scattering in proportion to the density of states in r2SCAN with spin-orbit coupling predicts that rhombohedral Cs3Au3Bi2 (space group R-3m, no. 166) (temperature: 300, doping: 20) has a Seebeck coefficient at 300 K and an electron concentration of 10²⁰ cm⁻³ with a scattering rate proportional to the density of states of 2 μV/K and a thermopower at p = 10²⁰ cm⁻³ and T = 300 K with a scattering rate proportional to the density of states of 198 μV/K.